Ti2Ni9Sb in No. 123 by DFT (r2SCAN) → colour CIELAB (L*) 83, colour CIELAB (a*) 1, colour CIELAB (b*) 0.00, colour CIELAB (C*) 1
BaPtCuSb2 in No. 129 by DFT (r2SCAN) → colour CIELAB (L*) 67, colour CIELAB (a*) -1, colour CIELAB (b*) -5, colour CIELAB (C*) 5